First-principles data

formula	space group	case	theory	remark	result
polar orthorhombic HfO2	Pca2_1, orthorhombic	nitrogen replacing oxygen, charge +2, spin 1/2, on the O site with 3 Hf at a mean 2.10 Å, about C1 symmetry, nucleus: O with 4 Hf at 2.13 to 2.28 Å, 2.49 Å from the atom with the most spin	DD-PBE0 on HSE06 geometries	the electron may be partly the host's own	¹⁷O Fermi contact term -5.65 MHz; axial component of the ¹⁷O hyperfine tensor, (A∥ − A_iso)/2 -2.69 MHz; quadrupolar coupling constant χ of oxygen-17 -1.48 MHz; spin-up minus spin-down electron count in the atom's Voronoi cell 0.014 electrons
alpha-quartz SiO2	-	zirconium replacing silicon neighboring a vacant oxygen site, charge +1, spin 1/2, about C1 symmetry, nucleus: O with 2 Si at 1.60 to 1.61 Å, 3.83 Å from the atom with the most spin	r2SCAN on HSE06 geometries	this charge is never the stable one; in a test radical the isotropic part was over 25% off the all-electron value	¹⁷O Fermi contact term -3.47 MHz; axial component of the ¹⁷O hyperfine tensor, (A∥ − A_iso)/2 -0.77 MHz